* SnSr$_2$ [#62], (001) facet, film thickness 5.0 Å: HSE06 hybrid DFT electron affinity 1.80 eV
* LuOBr, sheet: LAK electron affinity 3.04 eV
* Sn$_3$Ge$_2$Si$_3$ [#156], neutral Si on the Sn site (Si$_{\mathrm{Sn}}$) (site 2 of 3), 32-atom host supercell, chemical potentials taken from the elemental phases: r²SCAN+SOC (remark: doubtful: it includes the strain energy of another functional's geometry) energy of formation -0.06 eV
* β1-UK$_2$F$_6$, (10$\bar{1}$0) facet, film thickness 11.3 Å: DFT (PBEsol) average distance from each atom to its closest neighbor 2.354 Å, film thickness t from the outermost nuclear positions 9.242 Å, shortest interatomic distance 2.218 Å
* GaCr$_2$C [#166], (11$\bar{2}$0) facet, film thickness 5.7 Å: HSE12 (remark: doubtful) work function Φ 4.12 eV
* TiNbMo4Ru2 [R-3m], (11-20) surface, 6.6 Å film: HISS work function Φ 4.66 eV
* PdV [#129], (001) facet, film thickness 17.8 Å: DFT (PBEsol) work function Φ 4.96 eV
* VZrO$_4$ [#13], neutral vanadium vacancy (Vac$_{\mathrm{V}}$), 24-site supercell: HISS calculated largest gap near E$_F$ 1.438 eV, calculated occupied-unoccupied gap 0.436 eV, net μ$_{spin}$ per cell 1 μ_B, largest local magnetic moment (spin contribution) 0.448 μ_B
* GaZn$_3$Cu [#63], (010) facet, film thickness 5.7 Å: HISS calculated band gap 0.00 eV
* Pb$_3$Sr$_5$F [#69], Pb-site Sb (Sb$_{\mathrm{Pb}}$) (9-fold site), 1 out of 12: r²SCAN+SOC (remark: doubtful: it includes the strain energy of another functional's geometry) ΔE$_{sub}$ -1.19 eV
* VTiGe [#139], (001) facet, film thickness 6.9 Å: r²SCAN+D3(BJ) work function Φ 3.51 eV
* VCaNaO$_4$ [#63], vanadium-site Mo (Mo$_{\mathrm{V}}$), 1 out of 4: r2SCAN meta-GGA a 5.937 Å, lattice parameter b 9.264 Å, length of lattice vector c 7.164 Å, avg. dopant–NN distance (4 neighbors) 1.829 Å, relative change in mean atomic volume 1.704 %
* ScFeAl5 [P4/mmm], neutral Al vacancy (11-fold site), 28-atom cell, from the pure elements: DFT (PBEsol) energy of formation 2.56 eV
* SnGeS$_2$Se$_2$ [#11], Sn-site Si (Si$_{\mathrm{Sn}}$), 1 out of 4: HSE06 hybrid DFT calculated largest gap near E$_F$ 0.801 eV, calculated occupied-unoccupied gap 0.801 eV
* AlInS$_2$ [#140], (100) facet, film thickness 11.7 Å: HSE06 hybrid DFT calculated E$_g$ (direct) 0.611 eV
* Mo$_3$NbS$_3$Se$_5$ [#8], neutral S vacancy (V$_{\mathrm{S}}$) (next to 3 Mo), 24-atom host supercell, chemical potentials taken from the elemental phases: rVV10 energy of formation 3.34 eV